Calculated properties

1. an O vacancy near the interface of nitrided SiO2 on the polar faces of 4H-SiC, 0.4 Å into the amorphous SiO2 from interface 1, the Si face, (0001), of 4H-SiC against nitrided SiO2, total charge 0, reaction: Si-Si + H2O → Si-OH + H-Si: DFT-HSE06 (remark: one path at one site in one model; may include a change elsewhere in the stack; not checked against measurements) Ea,fwd 1.01 eV, barrier height for the reverse reaction 1.84 eV, energy of reaction (final minus initial state) -0.83 eV